Simulation summary

Compound  Symmetry  System  Theory  Remark  Result
pristine Cu2O (111) facet  -  F atom (in C2F3O2; bonded to C; one of 3 alike) of reacted CF3COOH (split into C2F3O2 (on Cu) and H (on O)), θ = 0.81 nm⁻²  HSE06 ΔSCF on r2SCAN+rVV10 geometries  not checked against measurements; another termination may be more stable; the surface is metastable, as it has a lower form; includes a rearrangement of the slab; other products may be lower; less sure, as electrons probably drifted into a level that the hole pulls down  F 1s BE shift (reference: F attached to C in CF3COOH vapor) -1.72 eV
wurtzite ZnO(10-10) face after fluorination to 11.9 F atoms per nm²  -  F atom (in ClF; bonded to Cl) of reacted ClF3 (split into ClF2 (on O and Zn) and F (on Zn)), θ = 0.75 nm⁻²  HSE06 ΔSCF on r2SCAN+rVV10 geometries  not checked against measurements; the surface is metastable, as it has a lower form; other products may be lower; less sure, as electrons probably drifted into a level that the hole pulls down  F 1s CLS relative to gas-phase ClF3 (F bonded to Cl, averaged over 3 atoms) -0.01 eV
bare monoclinic ZrO2(-111)  -  F atom (in C4F4; bonded to C, and to Zr of the surface) of reacted hexafluorobutadiene (split into C4F4 (on O and Zr) and 2 × F (on Zr)), coverage 0.75 per nm²  r2SCAN ΔSCF on r2SCAN+rVV10 geometries  not checked against measurements; other products may be lower  shift in F 1s binding energy relative to F–C in gaseous C4F6 at 1.31 Å bond length -3.19 eV; initial-state part of the F 1s shift (relative to F bonded to C in gaseous C4F6, F-C 1.31 Å) -1.07 eV; final-state (screening) part of the F 1s shift (relative to F bonded to C in gaseous C4F6, F-C 1.31 Å) -2.12 eV
4H-carborundum  -  Be-F pair (Be_Si–F_C), 4H polytype, charge -1, on the C site with 4 Si at 1.89 Å and the Si site with 4 C at 1.89 to 1.90 Å, atom: F with 1 Si at 1.67 Å and 1 Be at 1.93 Å, part of the defect  HSE06 ΔSCF on r2SCAN geometries  such values missed their lab check, which had only other elements  ΔEB(F 1s) relative to F_C (q = +1) -1.83 eV
pristine MgO (100) facet  -  F atom (bonded to C, and to Mg of the surface; F-C 1.44 Å, F-surface Mg 2.22 Å; one of 2 alike) of intact adsorbed hexafluorobutadiene, θ = 0.71 nm⁻²  PBEsol ΔSCF on r2SCAN+rVV10 geometries  not checked against measurements; at best metastable, as a reacted form is lower  shift in F 1s binding energy relative to F–C in gaseous C4F6 at 1.31 Å bond length -3.72 eV
bare β-Si3N4(0001)  -  F atom (bonded to Si of the surface) of reacted hexafluorobutadiene (split into C2F3 (on N and Si), C2F2 (on N and Si) and F (on Si)), coverage 0.67 per nm²  PBEsol ΔSCF on r2SCAN+rVV10 geometries  not checked against measurements; the surface is metastable, as it has a lower form; other products may be lower  shift in F 1s binding energy relative to F–C in gaseous C4F6 at 1.31 Å bond length -3.23 eV
fluorinated m-HfO2(001) with 7.6 bridging F/nm²  -  F atom (bonded to Hf of the surface) of reacted SiF4 (split into F3Si (on Hf and O) and F (on Hf)), θ = 0.95 nm⁻²  PBEsol ΔSCF on r2SCAN+rVV10 geometries  not checked against measurements; one of several forms of this termination; the surface is metastable, as it has a lower form; other products may be lower  F 1s BE shift (reference: F attached to Si in SiF4 vapor) -4.64 eV
bixbyite yttrium(III) oxide  -  F-Ge pair (F_O–Ge_Y), charge +2, on the Y site with 6 O at 2.25 to 2.33 Å, atom: F with 3 Y at 2.26 to 2.32 Å, 4 O at 2.77 to 2.91 Å and 1 Ge at 2.89 Å, part of the defect  r2SCAN ΔSCF  such values missed their lab check, which had only other elements  ΔEB(F 1s) relative to F_O (q = +1) -0.21 eV; F 1s initial-state CLS vs. F_O (q = +1) -0.23 eV; final-state contribution to the F 1s core-level shift relative to F on the O site in charge state +1 0.02 eV
pristine TiN (100) facet  -  F atom (bonded to C, and to Ti of the surface; one of 2 alike) of intact adsorbed CH2F2, θ = 0.86 nm⁻²  PBEsol ΔSCF on r2SCAN+rVV10 geometries  not checked against measurements; the hole is probably overscreened in this small cell  ΔBE(F 1s) vs. F bonded to C in CH2F2(g) (adsorbate-free surface work function Φ added) -2.10 eV
adsorbate-free Pd(111)  -  F atom (bonded to 3 Pd of the surface; one of 2 alike) of reacted F2 (split into 2 × F (on Pd)), θ = 0.95 nm⁻²  PBEsol ΔSCF on r2SCAN+rVV10 geometries  not checked against measurements; other products may be lower  F 1s XPS BE shift (ref. F bonded to F in F2 gas, adsorbate-free surface WF added) -9.30 eV
pristine GaAs (110) facet  -  F atom (bonded to W; one of 6 alike) of intact adsorbed WF6, θ = 0.74 nm⁻²  r2SCAN ΔSCF on r2SCAN+rVV10 geometries  not checked against measurements; less sure, as electrons probably drifted into a level that the hole pulls down  F 1s BE shift (reference: F attached to W in WF6 vapor) -3.28 eV; final-state relaxation contribution to the F 1s chemical shift from fluorine bonded to tungsten in the free WF6 molecule -2.15 eV
bare hexagonal La2O3(0001)  -  F atom (bonded to 3 La of the surface) of reacted HF (split into F (on La) and H (on O)), coverage 0.83 per nm²  HSE06 ΔSCF on r2SCAN+rVV10 geometries  not checked against measurements; other products may be lower; a little less sure, as it converged slowly  F 1s BE shift (reference: F attached to H in HF vapor) -6.39 eV
pristine In0.5Ga0.5As (110) facet  -  F atom (bonded to Ga and In of the surface) of reacted NF3 (split into F2N (on As) and F (on Ga and In)), θ = 0.69 nm⁻²  r2SCAN ΔSCF on r2SCAN+rVV10 geometries  not checked against measurements; the alloy is an ordered stand-in; other products may be lower  F 1s BE shift (reference: F attached to N in NF3 vapor) -5.51 eV; initial-state contribution to the F 1s core-level shift relative to F bonded to N in gas-phase NF3 -2.59 eV; final-state relaxation contribution to the F 1s chemical shift from fluorine bonded to nitrogen in the free NF3 molecule -2.92 eV
cubic scandium(III) oxide  -  Al-F pair (Al_Sc–F_O), charge +1, on the Sc site with 6 O at 2.12 Å, atom: F with 3 Sc at 2.16 to 2.27 Å, 1 Al at 2.29 Å and 5 O at 2.60 to 2.75 Å, part of the defect  HSE06 ΔSCF on r2SCAN geometries  such values missed their lab check, which had only other elements  ΔEB(F 1s) relative to F_O (q = +1) -0.36 eV
OH-terminated α-Al2O3(0001) with terminal and bridging OH densities of 5.1 and 5.1 nm⁻², respectively  -  F atom (bonded to Al of the surface; accepting an H bond from O) of reacted HF (split into F (on Al) and H2O (with OH from the slab, with no bond to the surface)), θ = 0.73 nm⁻²  PBEsol ΔSCF on r2SCAN+rVV10 geometries  not checked against measurements; other products may be lower  F 1s BE shift (reference: F attached to H in HF vapor) -3.34 eV
α-quartz GeO2  P3121  F on O's site next to a vacancy of Ge, charge -1, atom: F with 1 Ge at 1.72 Å, part of the defect  r2SCAN ΔSCF  such values missed their lab check, which had only other elements  ΔEB(F 1s) relative to F_O (q = +1) -3.14 eV; F 1s initial-state CLS vs. F_O (q = +1) -3.43 eV; final-state contribution to the F 1s core-level shift relative to F on the O site in charge state +1 0.29 eV